Simulation summary

[r2SCAN+rVV10] shorted capacitor of polar (Pca21) ZrO2 (001) on Ti-ended TiN(111) and under Mo(110), 8 cation planes thick, rock-salt TiN and bcc Mo strained to fit the film, abrupt single-domain model, polarization counted from cubic fluorite, at the top electrode (remark: this method missed its lab check; a band edge is near the Fermi level in r2SCAN+rVV10, so carriers may spill into the film; electrons in the film probably pin an interface's barrier; includes any change in the interface's bonding): change in the electron barrier on polarization switching (pointing away from the electrode minus toward it) = -0.17 eV
[GGA-PBEsol] individual gold adatom on the surface of monolayer 1T-PtSe2, without surface reaction (remark: the same calculation in r2SCAN+rVV10 missed its lab check): binding energy against the free atom (positive if bound) = 1.70 eV
[r2SCAN meta-GGA] interstitial La in amorphous W4N, initially placed in the largest voids and relaxed, averaged over sites (remark: not checked against measurements; a learned potential made the glass): solution energy (against bulk La) = 1.84 eV
[DD-r2SCAN] diamond cubic elemental silicon (space group Fd-3m, cubic), Ge substitutional next to an interstitial F atom (Ge_Si–F_i), overall spin moment 1 μB when the defect charge is 0, 0 μB when it is -1, metastable arrangement when it is 0 (remark: one charge is never the lowest (negative U); the pair isn't bound at some charges; from an extrapolated curve; such barriers missed their lab check, and real ones can be far lower): Marcus capture barrier (electron capture at charge 0) = 1.43 eV, classical capture barrier from the configuration-coordinate curves (hole capture at charge -1) = 0.01 eV, Marcus capture barrier (hole capture at charge -1) = 0.01 eV